r²SCAN gives Ba3PtO4 in I4/mmm a bulk over shear modulus of 2.76, a longitudinal sound speed of 4.22 km/s, a transverse sound speed of 2.08 km/s, a mean sound speed of 2.34 km/s, a Debye temperature of 265 K and a minimum lattice thermal conductivity of 0.67 W/(m K).
r²SCAN predicts that Ga3ZnAu4Ca2 in #115 (remark: metallic, and in good metals electrons carry most of the heat) has a bulk over shear modulus of 4.49, a longitudinal sound speed of 3.40 km/s, a transverse sound speed of 1.41 km/s, a mean sound speed of 1.59 km/s, a Debye temperature of 174 K and a minimum lattice thermal conductivity of 0.47 W/(m K).
r²SCAN+rVV10 predicts that SnAl2GaSe6 in #15 has a bulk over shear modulus of 1.69, a longitudinal sound speed of 2.77 km/s, a transverse sound speed of 1.59 km/s, a mean sound speed of 1.77 km/s, a Debye temperature of 175 K and a minimum lattice thermal conductivity of 0.37 W/(m K).
r²SCAN predicts that hexagonal elpasolite AlNaCs2F6 in #166 has a bulk over shear modulus of 1.95, a longitudinal sound speed of 3.99 km/s, a transverse sound speed of 2.20 km/s, a mean sound speed of 2.45 km/s, a Debye temperature of 288 K and a minimum lattice thermal conductivity of 0.73 W/(m K).
r²SCAN+U+rVV10 gives K2Mo2O5(C2O4)2·2H2O in P21/c a bulk over shear modulus of 1.82, a longitudinal sound speed of 4.03 km/s, a transverse sound speed of 2.27 km/s, a mean sound speed of 2.52 km/s, a Debye temperature of 324 K and a minimum lattice thermal conductivity of 0.89 W/(m K).
r²SCAN gives Ca2PtZn2 in C2/m (remark: metallic, and in good metals electrons carry most of the heat) a bulk over shear modulus of 2.67, a longitudinal sound speed of 3.48 km/s, a transverse sound speed of 1.74 km/s, a mean sound speed of 1.95 km/s, a Debye temperature of 206 K and a minimum lattice thermal conductivity of 0.49 W/(m K).
r²SCAN+rVV10 predicts that RhY4Te2Se in #10 (remark: metallic, and in good metals electrons carry most of the heat) has a bulk over shear modulus of 1.93, a longitudinal sound speed of 4.30 km/s, a transverse sound speed of 2.38 km/s, a mean sound speed of 2.65 km/s, a Debye temperature of 265 K and a minimum lattice thermal conductivity of 0.57 W/(m K).
r²SCAN gives Ti2MgCaO6 in #146 a bulk over shear modulus of 2.02, a longitudinal sound speed of 8.29 km/s, a transverse sound speed of 4.52 km/s, a mean sound speed of 5.04 km/s, a Debye temperature of 674 K and a minimum lattice thermal conductivity of 1.9 W/(m K).
r²SCAN gives VTi8Ge2 in #12 (remark: metallic, and in good metals electrons carry most of the heat) a bulk over shear modulus of 2.38, a longitudinal sound speed of 5.80 km/s, a transverse sound speed of 3.01 km/s, a mean sound speed of 3.37 km/s, a Debye temperature of 393 K and a minimum lattice thermal conductivity of 1.0 W/(m K).
r²SCAN predicts that Gd3Ru2Ge3 in Cmcm (remark: metallic, and in good metals electrons carry most of the heat) has a bulk over shear modulus of 1.86, a longitudinal sound speed of 4.39 km/s, a transverse sound speed of 2.45 km/s, a mean sound speed of 2.73 km/s, a Debye temperature of 297 K and a minimum lattice thermal conductivity of 0.69 W/(m K).
r²SCAN gives AuPd3Sb6Te2 in #148 (remark: metallic, and in good metals electrons carry most of the heat) a bulk over shear modulus of 2.45, a longitudinal sound speed of 3.96 km/s, a transverse sound speed of 2.04 km/s, a mean sound speed of 2.28 km/s, a Debye temperature of 235 K and a minimum lattice thermal conductivity of 0.54 W/(m K).
r²SCAN+rVV10 gives La2WTe6O18 in P3c1 a bulk over shear modulus of 1.81, a longitudinal sound speed of 4.06 km/s, a transverse sound speed of 2.29 km/s, a mean sound speed of 2.54 km/s, a Debye temperature of 308 K and a minimum lattice thermal conductivity of 0.79 W/(m K).